First-principles data

formula, symmetry, system, method, result
Ni6SiGe, R-3m, "ε_[0001] = +0.5%, uniaxial", DFT-r2SCAN, "density of states within about 0.4 eV of the Fermi level 0.630 states/eV per atom; energy relative to the unstrained cell 0.260 meV/atom; uniaxial stress, positive in tension 1.612 GPa"
HfTaO4, P-421m, -, DFT-PBEsol, density of states within about 0.4 eV of the Fermi level 0.483 states/eV per atom